{"compound": "W2CoNiSi2", "space_group": "R-3m", "method": "RPA@r2SCAN", "E_f [eV per atom]": 0.29}